Computed values

calcium iridate in #63, iron-for-iridium substitution, 1 out of 6 | r2SCAN meta-GGA | density of electronic states g(E) within roughly 0.4 eV on either side of the Fermi level 0.318 states/eV per atom | degree of spin polarisation around EF 15.82 % | total magnetization of the cell 2.489 μ_B | largest atomic spin magnetic moment 3.877 μ_B
Mg₂Pt₉Ga in #123, neutral vacant magnesium site, 24-atom supercell | DFT (PBEsol) | density of electronic states g(E) within roughly 0.4 eV on either side of the Fermi level 0.767 states/eV per atom
Ca₂PtPd₃Ga₄ in #21, zinc-for-gallium substitution (site 2 of 3), 1 out of 12 | r2SCAN meta-GGA | density of electronic states g(E) within roughly 0.4 eV on either side of the Fermi level 0.422 states/eV per atom
TiAl₇ in #10, tantalum-for-titanium substitution, 1 out of 4 | DFT (PBEsol) | density of electronic states g(E) within roughly 0.4 eV on either side of the Fermi level 0.470 states/eV per atom